Computed values

| Compound | Case | Method | Remark | E$_{sol}$ (from bixbyite Y$_{2}$O$_{3}$, releasing m-ZrO$_{2}$) [eV per Y] | Size of the change in the vacuum-level discontinuity caused by doping [eV] |
|---|---|---|---|---|---|
| isolated slab with 6 metal-atom layers built from bulk P21/c ZrO$_{2}$ in the (111) orientation | yttrium doping in the innermost layers, 2 Y in place of Zr plus 1 O vacancy per 49 Å², bare surfaces | LDA on r2SCAN+rVV10 geometries | not checked against measurements | 0.653 | 0.23 |